Calculated properties

r2SCAN+rVV10 run on amorphous Si44O66 cell representing SiOₓ at x = 1.5, reaction Si-Si + HF → Si-F + H-Si of one molecule with one Si-Si bond, one site selected for a low-lying transition state, d(Si–Si) = 2.33 Å, attacked Si with 2 O and 2 Si neighbors, leaving Si with 2 O and 2 Si, ∠ at the latter = 101°, 111° and 122° from this bond (remark: barely checked against measurements; the glass is a bond-switching model; probably about 0.2 eV too low, to judge by coupled cluster on molecules; the highest of 2 saddles) finished: transition state energy ETS (referenced to the free gas and pristine glass) = 0.54 eV, activation energy relative to the molecule's lowest-energy state next to the bond = 0.97 eV